Calculated properties

formula  symmetry  system  functional  remark  substitution energy [eV]
AlLuPd  P31m, trigonal  palladium-site gold (AuPd) (6-fold site), 1 in 9  r²SCAN+rVV10  -  0.37
NiAlGe  F-43m  Zn substituting for Ni, 1 in 8  MS-B86bl  doubtful: it includes the strain energy of another functional's geometry  1.53
L12 FeNi3  -  nickel-site platinum (PtNi), 1 in 24  PBEsol  -  -0.15
Zn3Ta2O8  C2/c  Hg substituting for Zn (site 2 of 2), 1 in 6  LDA  doubtful: it includes the strain energy of another functional's geometry  2.90
N4VW3  Pmm2, orthorhombic  tungsten-site molybdenum (Mo_{W}) (site 1 of 3), 1 in 12  SevenNet-0 (machine-learned potential)  -  -0.46
Ca6Mg2Sr  P4/mmm, tetragonal  calcium-site yttrium (YCa) (site 2 of 3), 1 in 24  PBEsol  -  0.44
C15 Mo2Zr  -  zirconium-site tantalum (TaZr), 1 in 8  rev-vdW-DF2  doubtful: it includes the strain energy of another functional's geometry  0.56
CaZrSi2O7  C2  Ge substituting for Si, 1 in 6  HSE06  doubtful: it includes the strain energy of another functional's geometry  3.62
Cd7S6Se  P1, triclinic  cadmium-site zinc (ZnCd) (site 4 of 7), 1 in 14  r²SCAN  -  -0.21
HfW2TiSi4  Pm  Ga substituting for Si (site 1 of 4), 1 in 16  PBEsol  -  0.84
AlCTi3  R-3m, rhombohedral  aluminum-site niobium (NbAl), 1 in 7  PBEsol  -  1.95
Li2LaYTe4  P2/m  Zn substituting for Li (site 2 of 2), 1 in 8  HSE06  -  2.42